Computed values

*HCHO → *HCO + *H on t-WSi2(112) (tetragonal phase, Si-terminated)
functional: optB88-vdW//rev-vdW-DF2
remark: the same calculation in rev-vdW-DF2 missed its lab check
activation barrier from the adsorbed reactant: 1.20 eV
energy of the transition state relative to the gas-phase reactant: -0.70 eV

reaction Ru(acac)* → Ru(CH3C(O)CHC(CH2)O)* + H* on Ru(0001), acac: acetylacetonate
functional: optB88-vdW//rev-vdW-DF2
remark: the same calculation in rev-vdW-DF2 missed its lab check
activation barrier from the adsorbed reactant: 0.43 eV

the reaction iPr-amd* → CH3CH(CH3)NCCH3* + CH3CH(CH3)N* on Si-terminated CoSi2(111), iPr-amd: N,N'-diisopropylacetamidinate
functional: r2SCAN+rVV10//rev-vdW-DF2
remark: the same calculation in rev-vdW-DF2 missed its lab check
activation barrier from the adsorbed reactant: 0.95 eV

elementary step P(CH3)2* → PCH3* + CH3* on θ-CuAl2(001) with Al termination
functional: RPBE//rev-vdW-DF2
activation barrier from the adsorbed reactant: 1.51 eV

SiHCH2CHCH2* fragmentation step giving CH2CHCH2* + SiH* on a NiSi(111) slab with an Ni/Si mixed termination
functional: RPBE//rev-vdW-DF2
remark: the surface itself rearranges
activation barrier from the adsorbed reactant: 0.86 eV

cyclo[CH(CH2CH3)CH2CH2CH2CH2]* ⟶ cyclo[C(CH2CH3)CH2CH2CH2CH2]* + H* on RuAl(100) with Al termination
functional: RPBE//rev-vdW-DF2
remark: the reactant is unbound in this method, so this means little
activation barrier from the adsorbed reactant: 1.94 eV

ligand dissociation step Al(CH3CH(CH2)CH3)(CH3O)_ads → Al(CH3CH(CH2)CH3)_ads + CH3O_ads on the Al-terminated Al3Ta(110) slab
functional: rev-vdW-DF2
remark: this method missed its lab check
activation barrier from the adsorbed reactant: 0.80 eV

dissociation of adsorbed CH3C(O)CHC(O)O into adsorbed CH3C(O)CHCO and O on Cu(111)
functional: rev-vdW-DF2
remark: this method missed its lab check
activation barrier from the adsorbed reactant: 1.21 eV

the reaction Ti(N(CH3)2)2(NH)Cl* → Ti(N(CH3)2)2NCl* + H* on N/Ti-terminated TiN(100)
functional: RPBE//rev-vdW-DF2
activation barrier from the adsorbed reactant: 1.64 eV

the reaction RuF* → Ru* + F* on Ru/Si-terminated CsCl-type RuSi(110)
functional: optB88-vdW//rev-vdW-DF2
remark: the same calculation in rev-vdW-DF2 missed its lab check
activation barrier from the adsorbed reactant: 0.70 eV

CHCHCHC(ads) → CHCHC(ads) + CH(ads) on HfSi(210) (Si termination, cell axes b < c < a)
functional: RPBE//rev-vdW-DF2
activation barrier from the adsorbed reactant: 1.44 eV

dissociation of adsorbed SiI2 into adsorbed SiI and I on Mo(111)
functional: rev-vdW-DF2
remark: this method missed its lab check; the path may rise further; only an estimate, as no saddle converged; a reactant or product has no intact minimum; further bonds break past the saddle
activation barrier from the adsorbed reactant: 0.00 eV
energy of the transition state relative to the gas-phase reactant: -4.08 eV